DFT results

Compound	Theory	Remark	Result
dissociation of adsorbed SiH2F into adsorbed SiH2 and F on Ru(0001)	optB88-vdW//rev-vdW-DF2	the same calculation in rev-vdW-DF2 missed its lab check	activation barrier from the adsorbed reactant 1.36 eV
dissociation of adsorbed MoOBr4 into adsorbed MoBr4 and O on Mo(321)	RPBE//rev-vdW-DF2	only an estimate, as no saddle converged; further bonds break past the saddle	activation barrier from the adsorbed reactant 0.13 eV; energy of the transition state relative to the gas-phase reactant -4.32 eV